{"formula": "B20 cobalt monosilicide", "sg": "P2₁3, #198", "case": "Hf substitutional on Co (Hf_Co), 12.5% Hf doping", "xc": "PBEsol", "calculated E_gap (HOMO-LUMO) [eV]": 0.000}
{"formula": "VTaO4", "sg": "I41md", "xc": "r2SCAN+rVV10", "max. atomic spin moment m_s [Bohr magnetons]": 1.611}
{"formula": "rhombohedral Ag2 Ba1 In4 Pd1", "sg": "R3̄m, #166", "xc": "WC", "density of electronic states g(E) within roughly 0.4 eV on either side of the Fermi level [states/eV per atom]": 0.421}
{"formula": "Ag4TeSe3S2", "sg": "Cm", "xc": "BEEF-vdW", "remark": "doubtful: it includes the strain energy of another functional's geometry", "formation energy from the elements [eV atom⁻¹]": 0.00}
{"formula": "tetragonal Bi1 I2 O2 Y1", "sg": "P4mm, #99", "case": "two-dimensional (2D) nanosheet, 2-layer", "xc": "HSEsol", "remark": "doubtful", "CBM depth below vacuum [eV]": 4.60}
{"formula": "monoclinic Ba1 Ga3 Pt1", "sg": "C2/c, #15", "case": "Li substitutional on Ga (Li_Ga) (5-fold site), 1 in every 18 substituted", "xc": "PBEsol", "density of electronic states g(E) within roughly 0.4 eV on either side of the Fermi level [states/eV per atom]": 0.461}
{"formula": "O1 Sc6 Sn2", "case": "slab cut parallel to the (0001) plane, slab thickness of about 10 Å, indexed in the ordered cell, Sc atoms nearest the surface replaced with Y", "xc": "PBEsol", "density of electronic states g(E) within roughly 0.2 eV on either side of the Fermi level [states/eV per atom]": 1.302}
{"formula": "hexagonal Mo1 Nb1 Si1 (101̄0) surface", "sg": "P6̄2m, #189", "case": "17.9 Å slab", "xc": "LDA", "density of electronic states g(E) within roughly 0.2 eV on either side of the Fermi level [states/eV per atom]": 0.534}